rev-vdW-DF2 run on low-cristobalite SiO2(101) (single-silanol coverage: 4.9 nm⁻²), band of the bend of OH bonded to Si and Ta (mixed with the Si-O stretch of OH bonded to Si and Ta; motion of the slab's own bonds; one mode per cell) at the reacting site before the step Ta-O-H* + HfCl4 → Ta-O-HfCl3* + HCl (earlier: TaCl5 binds at O-H and loses Cl as HCl, then H2O replaces the grafted group's Cl with OH, releasing HCl (four times)), computational cell 1.6 nm² in area (remark: such values missed their lab check in r2SCAN+rVV10) finished: harm. freq. = 901 cm⁻¹